ordered Co2Si0.5Ge0.5 [Pmc21, orthorhombic]; DFT (PBEsol); magnetic moment: 0.2 μB/atom